First-principles data

We ran DFT (r2SCAN) on antipolar orthorhombic (Pbca) HfO2 with La on 12.5% of the cation sites and compensating vacancies on 3.12% of the O sites, with the dopants filling adjacent cation planes in turn, normal to the polar phase's b axis (stress-free, Hf28La4O62 cell) (remark: not checked against measurements) and found that its ΔE vs. Pca2_1 is -10.0 meV per formula unit.